We ran scalar-relativistic CCSD(T) on an isolated pair of neutral Cr and In atoms (lowest electronic state found, spin-unrestricted) (remark: unlike r2SCAN's) and found that its net number of unpaired electrons at 0.3 Å is 1, its net number of unpaired electrons at 1.4 Å is 7 and its net number of unpaired electrons at 1.6 Å is 3.
When the C + Ca system (two neutral atoms in free space) (most stable electronic state found within the spin-unrestricted approach) is calculated with scalar-relativistic r2SCAN (remark: spin-contaminated, so the true ground state's may differ), the net number of unpaired electrons at 0.15 Å is 0.00, the net number of unpaired electrons at 0.2 Å is 0.00, the net number of unpaired electrons at 0.25 Å is 0.00 and the net number of unpaired electrons at 0.3 Å is 0.00.